DFT results

trigonal MgTi3O4 in P-31m | r2SCAN+U | volume 10.7 Å³/atom
rhombohedral CuNi2CrO6 in R-3m | r2SCAN+U | net magnetic moment 0.30 μB/atom
cubic BaLaO2 in Fd-3m | DFT (r2SCAN) | formation energy -2.94 eV/atom
rhombohedral Fr2CsAu3Bi2 in R-3m | hybrid DFT (HSE06) | computed band gap 1.65 eV
triclinic Rb8Sr6Lu6SnTe7O42 in P-1 | DFT (r2SCAN) | density 6.78 g/cm³ | energy above competing phases -12 meV/atom | cohesive energy 4.96 eV/atom
tetragonal HfZrMoAu in P4/nmm | DFT (r2SCAN) | shear modulus 44.8 GPa | Young's modulus 123 GPa
Mg4ScPS4 in I4/m | DFT (r2SCAN) | bulk modulus 82 GPa
tetragonal TiFe2As in I4/mmm | DFT (r2SCAN) | density 7.99 g/cm³ | energy above competing phases 325 meV/atom | cohesive energy 4.43 eV/atom | states at Fermi level 0.27 per eV per atom
VMn4H5 in I4/m, (110) surface | DFT (r2SCAN) | surface energy 1.12 J/m2
RuAl2Sn4 in C2 | DFT (r2SCAN) | density 5.74 g/cm³ | energy above competing phases 45 meV/atom | cohesive energy 4.07 eV/atom | states at Fermi level 0.11 per eV per atom
tetragonal K3OsNb2O9 in P4/mmm | hybrid DFT (HSE06) | computed band gap 1.81 eV
Sr2In3N2 in C2/m | DFT (r2SCAN) | density 5.89 g/cm³ | energy above competing phases 228 meV/atom | cohesive energy 3.25 eV/atom | states at Fermi level 0.21 per eV per atom
Ta4C3 in P4122 | DFT (r2SCAN) | formation energy -0.68 eV/atom
Y2Cu2O5 in I41/amd | DFT (r2SCAN) | largest atomic moment 0.55 μB | magnetisation 0.00 T | lead of parallel spins over the best other order -67 meV per magnetic atom
trigonal Fe6C in P-31m | r2SCAN with spin-orbit coupling, self-consistent | self-consistent anisotropy constant K in r2SCAN 3.48 MJ/m³ | self-consistent anisotropy energy per magnetic atom in r2SCAN 0.281 meV
monoclinic Sr2YSnN3 in C2/m | PET-MAD, harmonic, on a structure that the potential relaxed and DFT didn't | lowest optical phonon at Γ (negative if imaginary) by a learned potential 82 cm⁻¹ | highest phonon at Γ without the LO shift by a learned potential 518 cm⁻¹ | lowest phonon among the waves that double the cell (negative if imaginary) by a learned potential 42 cm⁻¹ | most imaginary phonon (negative, or 0 if there is none) by a learned potential 0 cm⁻¹ | top of the phonon spectrum by a learned potential 533 cm⁻¹ | mean phonon frequency by a learned potential 250 cm⁻¹
hexagonal GST in P-3m1, start: HSE06 | G0W0@HSE06 with spin-orbit coupling | inversion energy by G0W0 (negative if inverted) -0.95 eV
monoclinic Pd2SnRuTe6 in P2/m | r2SCAN+rVV10 | volume 24.6 Å³/atom
monoclinic HfMoO4 in P2_1/c | r2SCAN+U | volume 12.1 Å³/atom
tetragonal BaMnTaN3 in I4mm | DFT (r2SCAN) | volume 15.6 Å³/atom
monoclinic BaNi2Al in P2/m | DFT (r2SCAN) | largest atomic moment 0.31 μB | magnetisation 0.00 T | size of the spin polarisation at Fermi level 3 %
(061)-oriented orthorhombic Fe3Al2B2 surface in Cmmm | DFT (r2SCAN) | surface energy 1.96 J/m2
rhombohedral LiLa3Rh8 in R3m | DFT (r2SCAN) | density 9.55 g/cm³ | energy above competing phases 15 meV/atom | cohesive energy 5.31 eV/atom | states at Fermi level 0.70 per eV per atom
trigonal MoN (molybdenum mononitride) in P3m1 | DFT (r2SCAN) | formation energy -0.50 eV/atom; vs experiment: MoN (phase not stated): formation enthalpy = -17 kcal/mol